{"compound": "FeNi2Ge", "space_group": "#225", "method": "DFT (LDA)", "lowest optical phonon at the zone centre (negative if imaginary) [cm⁻¹]": 162.0}
{"compound": "Zn2SSe", "space_group": "#122", "system": "+1% (110) biaxial strain", "method": "MACE-MPA-0 (machine-learned potential)", "lowest optical phonon at the zone centre (negative if imaginary) [cm⁻¹]": 74.98}